First-principles data

- ScWN3 (P2_1/m): DFT (r2SCAN) elastic constant C11 203 GPa, elastic constant C12 91.0 GPa, elastic constant C13 88.5 GPa, elastic constant C22 264 GPa, elastic constant C23 125 GPa, elastic constant C33 221 GPa